{"formula": "N on O's site in amorphous In-Ga oxide (In:Ga = 2:1)", "case": "at an O site originally bonded to Ga at 1.87 Å, Ga at 1.89 Å, In at 2.41 Å, In at 2.47 Å", "xc": "DFT (r2SCAN)", "remark": "a learned potential made the glass; not checked against measurements, and a related check on crystals missed; a single hole may be bound too weakly; one site in one model; a lower form of another sort isn't counted", "(+1/0) level's depth below the conduction band minimum [eV]": 1.18, "(0/−1) level's depth below the conduction band minimum [eV]": 1.12, "(+1/0) level relative to the valence band maximum [eV]": 0.20, "(0/−1) level relative to the valence band maximum [eV]": 0.25}
{"formula": "gas-phase reaction SnCl2(NCMe) → SnCl2 + MeCN", "case": "NCMe: acetonitrile", "xc": "PBE0-D3(BJ)", "remark": "not checked against measurements", "bond dissociation energy at 298 K (as an enthalpy) [kJ/mol]": 57.4, "reaction entropy change at 298 K, 1 bar [J/(mol K)]": 124}